First-principles data

crystal & system & functional & remark & result \\
\hline
Cu self-adatom on Cu(100) with 25 at.% Al in the outermost layer & - & RPBE & the same calculation in r2SCAN+rVV10 missed its lab check on metal adatoms; the added element's arrangement is assumed & atomic adsorption energy with respect to the isolated atom (negative means binding) -2.616 eV \\
one Mg atom on defect-free freestanding single-layer GaSe & landing site, 64 atoms in the sheet supercell & r²SCAN+rVV10 & - & absolute HOMO level on the vacuum scale, atom side -4.67 eV; E_LUMO vs. vacuum level on the side with the atom -3.41 eV \\